Simulation summary

Q: What does AM05 give for T′-Ni3La4O8 (remark: doubtful)?
A: The average DOS within approximately ±0.4 eV of the Fermi level is 0.538 states/eV per atom.

Q: What does PBEsol give for a neutral vacant Y site (next to 3 P and 3 Te) in ZnY8P3Te4 [R-3m] (vs. pure elements, 32 atoms/cell)?
A: The formation enthalpy is 3.63 eV.

Task: estimate the r2SCAN result for Cr2LaP2 [I4/mmm] (remark: doubtful).
Answer: bulk elastic modulus 91 GPa

Q: What does r²SCAN+rVV10 give for a neutral vacant Sr site in SnSrF6 [R-3] (periodic cell with 32 atoms)?
A: The calculated widest band gap in the vicinity of the Fermi level is 6.320 eV and the calculated highest occupied to lowest unoccupied eigenvalue gap is 0.000 eV.